Calculated properties

r2SCAN meta-GGA gives AgSbTeO$_6$ (P-31c) a shear modulus of 28 GPa and an elastic modulus of 77 GPa.
DFT (PBEsol) gives CuIn31P31I (R3m) a shear modulus of 31 GPa and an elastic modulus of 80 GPa.
r2SCAN meta-GGA predicts that TiW2N4 (Pnnm) has a shear modulus of 199 GPa and an elastic modulus of 483 GPa.
r2SCAN meta-GGA gives Mn$_2$VAl (Fm-3m) a shear modulus of 82 GPa and an elastic modulus of 195 GPa.
r2SCAN meta-GGA predicts that Y3Ga3Al2O12 (Ia-3d) has a shear modulus of 101 GPa and an elastic modulus of 256 GPa.
r2SCAN+rVV10 predicts that Sr4MgTe5 (R-3m) has a shear modulus of 22 GPa and an elastic modulus of 56 GPa.
r2SCAN meta-GGA gives Li$_2$Si$_4$O$_9$ (P-1) a shear modulus of 38 GPa and an elastic modulus of 93 GPa.
r2SCAN meta-GGA gives Li$_2$NbF$_6$ (P-31m) a shear modulus of 32 GPa and an elastic modulus of 82 GPa.
r2SCAN meta-GGA predicts that KPb3SnV3O12 (P-3) has a shear modulus of 23 GPa and an elastic modulus of 58 GPa.
r2SCAN meta-GGA gives AlF$_3$ (Pmmn) a shear modulus of 48 GPa and an elastic modulus of 104 GPa.
r2SCAN meta-GGA gives RbAl9Ti2O18 (P-3m1) a shear modulus of 32 GPa and an elastic modulus of 79 GPa.
r2SCAN+rVV10 gives SnTe (P63/mmc) a shear modulus of 27 GPa and an elastic modulus of 69 GPa. When SnTe (Fm-3m) is measured, the shear modulus is 19.7 GPa (ultrasonic pulse echo) and the Young's modulus is 51.2 GPa (ultrasonic pulse echo).
DFT-LDA gives NiCu2Sn3 (P63/mmc) a shear modulus of 50 GPa and an elastic modulus of 130 GPa.
r2SCAN meta-GGA gives InGaO$_3$ (Pnma) a shear modulus of 62 GPa and an elastic modulus of 164 GPa.
r2SCAN meta-GGA predicts that YbMgSi (Pnma) has a shear modulus of 44 GPa and an elastic modulus of 106 GPa.
r2SCAN meta-GGA gives Zr2GeO2S (P4/nmm) a shear modulus of 76 GPa and an elastic modulus of 196 GPa.